Calculated properties

* potassium hexachloropalladate(IV) [P4/mnc]: PBE magnetization M 0.00 μ_B/atom